1. Al₈Rh₂Sr (space group Pbam, No. 55): r²SCAN average Sr Bader charge 1.23 e, average Rh Bader charge -4.67 e, average Al Bader charge 1.01 e
2. Tl3La2AcTe6 (space group C2/m): r²SCAN+rVV10 occupied Te 5p band center relative to the valence band maximum -2.03 eV
3. CoSr₂H₅ (space group I4mm, No. 107): r²SCAN shifted to the HSE06 gap calculated onset–gap separation (E_onset − E_gap) 0.34 eV, optical absorption edge at 10 μm⁻¹ (direct transitions only) 1.28 eV, direct absorption coefficient at 589 nm 11 per μm, photovoltaic efficiency limit of a 0.5 μm film from direct optical transitions 21.4 %
4. SrPdCuGa (space group R3m): r²SCAN volume 22 Å³ per atom
5. PdLaP (space group P6₃/mmc, No. 194): r²SCAN unscreened intraband plasma energy 1.73 eV, unscreened plasma energy (minimum over polarisation directions) 0.94 eV, lowest plasmon energy 13.85 eV, solar absorptance at zero transmittance 56 %, visible light transmittance of a 10 nm film 28 %, hyperbolic bandwidth 0.11 eV
6. Na2HgGeBr6 (space group R3): HSE calculated direct gap Eg^dir 3.04 eV, calculated band-gap energy (incl. SOC) 2.95 eV, calculated SOC-corrected minimum direct gap 3.02 eV
7. Pb2VF8 (space group C2/m): r²SCAN+U electric field gradient Vzz at Pb -13.5 ×10²¹ V/m², quadrupole asymmetry parameter for lead 0.86, electric field gradient Vzz at V 4.47 ×10²¹ V/m², quadrupole asymmetry parameter for vanadium 0.11, absolute value of eQV_zz/h at the vanadium nucleus 5.62 MHz, highest V NQR frequency 1.20 MHz
8. RbSH·H₂O (space group Cmc2₁, No. 36): r²SCAN+rVV10 per-atom electron population of the occupied Rb(4p) states 6.0, occupied Rb 4p band center relative to the valence band maximum -9.73 eV, per-atom electron population of the occupied O(2p) states 5.1, occupied O 2p band center relative to the valence band maximum -4.20 eV, per-atom electron population of the occupied H(1s) states 0.5, occupied H 1s band center relative to the valence band maximum -6.43 eV
9. LiMnF₄·H₂O (space group Pnma, No. 62): r²SCAN+U per-atom electron population of the occupied Mn(3d) states 4.7, occupied Mn 3d band center relative to the valence band maximum -3.68 eV, per-atom electron population of the occupied O(2p) states 5.1, occupied O 2p band center relative to the valence band maximum -3.85 eV, per-atom electron population of the occupied H(1s) states 0.3, occupied H 1s band center relative to the valence band maximum -7.07 eV
10. Ga₇RhLa₂ (space group P4̄m2, No. 115): r²SCAN volume 20 Å³ per atom
11. Pu₂CdMgO₈ (space group Cmmm, No. 65): r²SCAN+U magnetization M 0.0 μB/atom
12. RuMg₇Y₃ (space group P6₃/mmc, No. 194), ruthenium-99 Mössbauer spectra: r²SCAN isomeric shift of ruthenium referred to Ru metal 0.26 mm/s, ruthenium nuclear quadrupole coupling e²Qq -1.02 mm/s, electric field gradient Vzz at Ru -13.1 ×10²¹ V/m², quadrupole asymmetry parameter for ruthenium 0.00
13. NaFeNbS3 (space group P21/m): r²SCAN largest sphere-integrated spin magnetisation 2.70 μB
14. CoAlGe (space group Pnma): r²SCAN absolute value of eQV_zz/h at the aluminum nucleus 11.8 MHz, highest Al NQR frequency 3.20 MHz, electric field gradient Vzz at Ge -9.53 ×10²¹ V/m², quadrupole asymmetry parameter for germanium 0.84, absolute value of eQV_zz/h at the germanium nucleus 45.2 MHz, highest Ge NQR frequency 7.07 MHz
15. CaRuAs2 (space group P4/nmm): r²SCAN average Ca Bader charge 1.43 e, average Ru Bader charge -0.23 e, average As Bader charge -0.60 e
16. CaAg3Al3 (space group P21/m): r²SCAN average Ca Bader charge 1.37 e, average Ag Bader charge -0.95 e, average Al Bader charge 0.49 e